Calculated properties

CuGa₂O₂(PO₄) (space group C2/m), (021) surface plane / r2SCAN meta-GGA / surface energy 0.64 J/m2
Ti₂Co₂AlSi (space group P2₁/m), (201) surface plane / r2SCAN meta-GGA / surface energy 2.19 J/m2
TaNb₂B₆ (space group P6/mmm), (11-21) surface plane / r2SCAN meta-GGA / surface energy 1.78 J/m2
Ba₉Pd₆O₂ (space group R-3), (3-1-21) surface plane / GGA-PBEsol / surface energy 0.48 J/m2